[r2SCAN meta-GGA] hcp Ir (P63/mmc), neutral Ir interstitial, 36-atom cell: density of states within about 0.4 eV of the Fermi level = 1.096 states/eV per atom
[DFT-LDA] Ti5Ge3 (P63/mcm), neutral H interstitial, 32-atom cell: density of states within about 0.4 eV of the Fermi level = 0.828 states/eV per atom
[r2SCAN+D3(BJ)] SbBr3 (No. 148), Sn atom occupying a Sb lattice site (Sn_Sb), 1 in 8: computed widest gap near the Fermi level = 1.715 eV, computed gap between filled and empty levels = 0.479 eV
[DFT (PBE)] In2AlP2Sb (No. 44): volume = 27.5 Å³ per atom